{"formula": "PdNiAuAg", "sg": "Cm", "xc": "DFT-PBE", "maximum site-projected spin moment [μB]": 0.481}
{"formula": "SbFeO3", "sg": "R3c", "case": "neutral O vacancy, 30-atom supercell", "xc": "DFT-PBEsol", "remark": "doubtful", "M_tot per cell [μB]": 0.029}